Computed values

r²SCAN gives trigonal Tl2Cr4O9 (space group P-3c1, #165) a net magnetic moment of 0.8 μB per atom.
LDA gives tetragonal TaNi3 (space group I4/mmm, #139) (same cell size and shape as TaPd3) a net magnetic moment of 0.0 μB per atom.
r²SCAN gives Fe3Cu4In (space group Pmmm) (on the lattice of Fe3Rh4In) a net magnetic moment of 1.2 μB per atom.
PBEsol predicts that O3-NaCrO2 (space group R-3m) (-1% uniaxial strain along [1-100]) (remark: not the ground state) has a net magnetic moment of 0.8 μB per atom.
LAK predicts that rhombohedral Cr3MnSi4 (space group R3, #146) ((0001)-plane biaxial strain: +1.6%, cell clamped out of plane) (remark: doubtful) has a net magnetic moment of 0.8 μB per atom.
optB88-vdW gives monoclinic VPtSe4 (space group C2/m, #12) a net magnetic moment of 0.2 μB per atom.
PBEsol predicts that Fe3Co8Pd (space group P2/m) (+2% biaxial strain in the (010) plane) has a net magnetic moment of 1.7 μB per atom.
PBEsol predicts that tetragonal FeCu3 (space group P4/mmm, #123) ((001)-plane biaxial strain: +2.4%, cell clamped out of plane) has a net magnetic moment of 0.0 μB per atom.
LDA gives hexagonal Co3Ge2 (space group P-6m2, #187) a net magnetic moment of 0.2 μB per atom.
LDA gives CdMnPI (space group Cm) (+2% biaxial strain in the (001) plane, other dimensions held) a net magnetic moment of 0.0 μB per atom.
PBE gives AuBe5-type ZrNi5 (space group F-43m, #216) ((111)-plane biaxial strain: -2.4%, cell clamped out of plane) (remark: doubtful) a net magnetic moment of 0.1 μB per atom.
PBE predicts that a sheet of HfVSe4 has a net magnetic moment of 0.2 μB per atom.
PBEsol gives tetragonal MnGe2 (space group I4/mcm, #140) a net magnetic moment of 0.5 μB per atom.
PBEsol predicts that orthorhombic CoFeB (space group Ima2, #46) (under biaxial strain of -0.8% in the (001) plane) has a net magnetic moment of 1.0 μB per atom.
LDA+U predicts that rhombohedral GdTaP2Cl2 (space group R-3m, #166) has a net magnetic moment of 1.2 μB per atom.
LDA predicts that tetragonal Ta2MnFe (space group P4/mmm, #123) has a net magnetic moment of 0.2 μB per atom.
PBEsol predicts that cubic iron chromium sulfide (space group Fd-3m, #227) (uniaxially strained by -1.2% along [110]) has a net magnetic moment of 0.3 μB per atom. In experiments on unstrained FeCr2S4 (spinel, Fd-3m), the saturation moment per atom is 0.214 μB.
PBE+U gives Li7Fe4VO12 (space group C2) a net magnetic moment of 0.0 μB per atom.
PBE gives MgGd2Ge2 (space group P4/mbm) (+1.5% uniaxial strain along [001]) a net magnetic moment of 2.8 μB per atom.
RPBE gives tetragonal NiZn (space group P4/mmm, #123) (same cell size and shape as PdZn) a net magnetic moment of 0.0 μB per atom.
PBEsol+U predicts that ThDy (space group Pm-3m) (remark: not the ground state; doubtful: the cell isn't fully relaxed) has a net magnetic moment of 2.2 μB per atom.
PBE gives CoAg (space group Cmmm) a net magnetic moment of 0.9 μB per atom.
PBEsol predicts that trigonal MnFeCo (space group P3m1, #156) (ε = +2.4% along [11-20], all other strain components zero) (remark: doubtful) has a net magnetic moment of 0.1 μB per atom.
rev-vdW-DF2 predicts that cubic nickel oxide (space group Fm-3m, #225) (under biaxial strain of -0.75% in the (001) plane) (remark: not the ground state) has a net magnetic moment of 0.5 μB per atom.
PBE predicts that trigonal Hf2CrN3 (space group P-3m1, #164) ((0001)-plane biaxial strain: +4.5%, cell clamped out of plane) (remark: doubtful) has a net magnetic moment of 0.4 μB per atom.
PBE gives tetragonal Sc4MnSi3 (space group I4/mcm, #140) a net magnetic moment of 0.2 μB per atom.
LAK predicts that hexagonal MnNiP (space group P-62m, #189) has a net magnetic moment of 1.1 μB per atom.
PBE gives orthorhombic NaCoF4 (space group Cmmm, #65) ((001)-plane biaxial strain: -1.5%, cell clamped out of plane) a net magnetic moment of 0.7 μB per atom.
HSEsol gives ScBa2Ni3O7 (space group Pmmm) (at 8 GPa) a net magnetic moment of 0.2 μB per atom.
PBEsol predicts that rhombohedral ScRuFe2O6 (space group R3, #146) has a net magnetic moment of 0.1 μB per atom.
LAK gives rhombohedral europium(II) carbonate (space group R3m, #160) (under 12 GPa) a net magnetic moment of 1.4 μB per atom.
PBE predicts that FePtPdNi (space group Pmmm) has a net magnetic moment of 1.2 μB per atom.